## monoclinic KLiCdO2 (C2/m)
r²SCAN results
mean distance from the K site to its 8 nearest neighbours: 2.878 Å

## monoclinic KAlTe2 (C2/c)
r²SCAN results
mean distance from the K site to its 8 nearest neighbours: 3.796 Å